Calculated properties

Calculations on the gas-phase ligand-exchange reaction GaHF2 + BH3 → GaH2F + BH2F with collision theory for hard spheres 5 Å across (remark: not checked against measurements; no saddle was found, and the real rate may be far lower) yield a log10 k_∞ at 100 °C (upper limit, k_∞ in cm³ molecule⁻¹ s⁻¹) of -9.2, a log10 k_∞ at 200 °C (upper limit, k_∞ in cm³ molecule⁻¹ s⁻¹) of -9.1, a log10 k_∞ at 300 °C (upper limit, k_∞ in cm³ molecule⁻¹ s⁻¹) of -9.1 and a log10 k_∞ at 400 °C (upper limit, k_∞ in cm³ molecule⁻¹ s⁻¹) of -9.1.
Calculations on SnCl2(g) + HN(CH3)2(g) → Sn(N(CH3)2)Cl(g) + HCl(g) with collision-limit rate theory on ωB97M-V//ωB97X-D3(BJ) (remark: this method missed its lab check on rates; no saddle was found, and the real rate may be far lower) yield a log10 k_∞ at 100 °C (upper limit, k_∞ in cm³ molecule⁻¹ s⁻¹) of -20.9, a log10 k_∞ at 200 °C (upper limit, k_∞ in cm³ molecule⁻¹ s⁻¹) of -18.7, a log10 k_∞ at 300 °C (upper limit, k_∞ in cm³ molecule⁻¹ s⁻¹) of -17.2 and a log10 k_∞ at 400 °C (upper limit, k_∞ in cm³ molecule⁻¹ s⁻¹) of -16.2.
With collision-limit rate theory on ωB97M-V//ωB97X-D3(BJ), we obtain for the gas-phase ligand exchange ScHCl2 + AlH3 → ScH2Cl + AlH2Cl (remark: not checked against measurements; no saddle was found, and the real rate may be far lower; the pair may be trapped as a complex) a log10 k_∞ at 100 °C (upper limit, k_∞ in cm³ molecule⁻¹ s⁻¹) of -17.2, a log10 k_∞ at 200 °C (upper limit, k_∞ in cm³ molecule⁻¹ s⁻¹) of -15.3, a log10 k_∞ at 300 °C (upper limit, k_∞ in cm³ molecule⁻¹ s⁻¹) of -14.1 and a log10 k_∞ at 400 °C (upper limit, k_∞ in cm³ molecule⁻¹ s⁻¹) of -13.2.
With collision-limit rate theory on PBE0-D3(BJ)//ωB97X-D3(BJ), we obtain for the gas-phase protolysis Cu(acac)2 + H2O2 → Cu(acac)(OOH) + Hacac (Hacac: acetylacetone (enol), acac: acetylacetonate) (remark: the same calculation in ωB97M-V missed its lab check on rates; no saddle was found, and the real rate may be far lower) a log10 k_∞ at 100 °C (upper limit, k_∞ in cm³ molecule⁻¹ s⁻¹) of -18.1, a log10 k_∞ at 200 °C (upper limit, k_∞ in cm³ molecule⁻¹ s⁻¹) of -15.8, a log10 k_∞ at 300 °C (upper limit, k_∞ in cm³ molecule⁻¹ s⁻¹) of -14.3 and a log10 k_∞ at 400 °C (upper limit, k_∞ in cm³ molecule⁻¹ s⁻¹) of -13.3.
Calculations on the gas-phase ligand exchange Co(Me-amd)2 + Zn(C2H5)2 → Co(Me-amd)(C2H5) + Zn(Me-amd)(C2H5) (Me-amd: N,N'-dimethylacetamidinate) with collision-limit rate theory on r2SCAN-D4//ωB97X-D3(BJ) (remark: not checked against measurements; no saddle was found, and the real rate may be far lower; a ground state's spin is unsure) yield a log10 k_∞ at 100 °C (upper limit, k_∞ in cm³ molecule⁻¹ s⁻¹) of -16.3, a log10 k_∞ at 200 °C (upper limit, k_∞ in cm³ molecule⁻¹ s⁻¹) of -14.6, a log10 k_∞ at 300 °C (upper limit, k_∞ in cm³ molecule⁻¹ s⁻¹) of -13.5 and a log10 k_∞ at 400 °C (upper limit, k_∞ in cm³ molecule⁻¹ s⁻¹) of -12.7.
With collision-limit rate theory on PW6B95-D3(BJ)//ωB97X-D3(BJ), we obtain for the gas-phase ligand-exchange reaction TiHBr3 + BH3 → TiH2Br2 + BH2Br (remark: not checked against measurements; no saddle was found, and the real rate may be far lower; the pair may be trapped as a complex) a log10 k_∞ at 100 °C (upper limit, k_∞ in cm³ molecule⁻¹ s⁻¹) of -23.6, a log10 k_∞ at 200 °C (upper limit, k_∞ in cm³ molecule⁻¹ s⁻¹) of -20.2, a log10 k_∞ at 300 °C (upper limit, k_∞ in cm³ molecule⁻¹ s⁻¹) of -18.0 and a log10 k_∞ at 400 °C (upper limit, k_∞ in cm³ molecule⁻¹ s⁻¹) of -16.5.
With collision-limit rate theory on PW6B95-D3(BJ)//ωB97X-D3(BJ), we obtain for the gas-phase ligand-exchange reaction TiH2I2 + BH3 → TiH3I + BH2I (remark: not checked against measurements; no saddle was found, and the real rate may be far lower; the pair may be trapped as a complex) a log10 k_∞ at 100 °C (upper limit, k_∞ in cm³ molecule⁻¹ s⁻¹) of -26.3, a log10 k_∞ at 200 °C (upper limit, k_∞ in cm³ molecule⁻¹ s⁻¹) of -22.5, a log10 k_∞ at 300 °C (upper limit, k_∞ in cm³ molecule⁻¹ s⁻¹) of -20.0 and a log10 k_∞ at 400 °C (upper limit, k_∞ in cm³ molecule⁻¹ s⁻¹) of -18.3.
Calculations on the gas-phase ligand-exchange reaction HfHCl3 + BH3 → HfH2Cl2 + BH2Cl with collision-limit rate theory on PBE0-D3(BJ)//ωB97X-D3(BJ) (remark: not checked against measurements; no saddle was found, and the real rate may be far lower; the pair may be trapped as a complex) yield a log10 k_∞ at 100 °C (upper limit, k_∞ in cm³ molecule⁻¹ s⁻¹) of -23.7, a log10 k_∞ at 200 °C (upper limit, k_∞ in cm³ molecule⁻¹ s⁻¹) of -20.4, a log10 k_∞ at 300 °C (upper limit, k_∞ in cm³ molecule⁻¹ s⁻¹) of -18.2 and a log10 k_∞ at 400 °C (upper limit, k_∞ in cm³ molecule⁻¹ s⁻¹) of -16.7.
With collision-limit rate theory on r2SCAN-D4//ωB97X-D3(BJ), we obtain for the gas-phase ligand-exchange reaction BH(CH3)2 + AlH3 → BH2CH3 + AlH2(CH3) (remark: not checked against measurements; no saddle was found, and the real rate may be far lower; the pair may be trapped as a complex) a log10 k_∞ at 100 °C (upper limit, k_∞ in cm³ molecule⁻¹ s⁻¹) of -9.8, a log10 k_∞ at 200 °C (upper limit, k_∞ in cm³ molecule⁻¹ s⁻¹) of -9.6, a log10 k_∞ at 300 °C (upper limit, k_∞ in cm³ molecule⁻¹ s⁻¹) of -9.4 and a log10 k_∞ at 400 °C (upper limit, k_∞ in cm³ molecule⁻¹ s⁻¹) of -9.3.
With collision-limit rate theory on r2SCAN-D4//ωB97X-D3(BJ), we obtain for the gas-phase ligand-exchange reaction YCl3 + Al(C2H5)3 → Y(C2H5)Cl2 + Al(C2H5)2Cl (remark: not checked against measurements; no saddle was found, and the real rate may be far lower; the pair may be trapped as a complex) a log10 k_∞ at 100 °C (upper limit, k_∞ in cm³ molecule⁻¹ s⁻¹) of -15.1, a log10 k_∞ at 200 °C (upper limit, k_∞ in cm³ molecule⁻¹ s⁻¹) of -13.7, a log10 k_∞ at 300 °C (upper limit, k_∞ in cm³ molecule⁻¹ s⁻¹) of -12.8 and a log10 k_∞ at 400 °C (upper limit, k_∞ in cm³ molecule⁻¹ s⁻¹) of -12.1.